At the RPA@PBEsol//r²SCAN+rVV10 level, the reaction OH(surface) + HF(g) → F(surface) + H2O(g) on amorphous HfO2 with an initial OH coverage of 6.7 nm⁻², after substitution of 0.8 OH/nm² by F (periodic surface cell, 1.20 nm² in area) (remark: not checked against measurements; one patch of a glass that a learned potential made) shows a ΔEr averaged over coverage from 0 to this value of -0.72 eV. At the RPBE//r²SCAN+rVV10 level, the reaction NH3(g) → N(surface) + 3/2 H2(g) on Ru(0001) + 15.9 N/nm² (adsorbed on the bare surface) (periodic surface cell, 0.76 nm² in area) (remark: r2SCAN+rVV10 missed its lab check; a rebuilt layer, which a real surface needn't reach) shows a ΔEr averaged over coverage from 0 to this value of 1.20 eV.